Calculated properties

We ran HSE06 on r2SCAN geometries on a Zn atom (bonded to 3 O and 1 H; to 4 O without the defect; 1.85 Å from the defect) at interstitial H (charge -1; as H on metal; nearest metals Zn at 1.6 Å, Zn at 1.8 Å, Ga at 2.5 Å, Zn at 3.1 Å and In at 3.2 Å) in a-In–Ga–Zn–O with cation ratio In:Ga:Zn = 1:3:6 (remark: such values missed their lab check; a learned potential made the glass; usually not the lowest form at this charge) and found that its C_Q(⁶⁷Zn) is 24.4 MHz.

We ran r2SCAN meta-GGA on a Zn atom (bonded to 4 O; 2.76 Å from the defect) at interstitial H (charge -1; as a hydroxyl; nearest metals Zn at 2.4 Å, Zn at 2.5 Å, Zn at 2.7 Å, Zn at 2.8 Å and In at 2.8 Å) in amorphous ternary oxide containing indium and zinc in a mole ratio of 1 to 5 (remark: such values missed their lab check; a learned potential made the glass; it may ionize in a larger cell; metals trap two of the electrons, and in HSE06 such forms are almost never as stable as charge +1; includes a lasting rearrangement of the glass) and found that its C_Q(⁶⁷Zn) is -25.7 MHz and its asymmetry ηQ of the quadrupole coupling tensor is 0.35.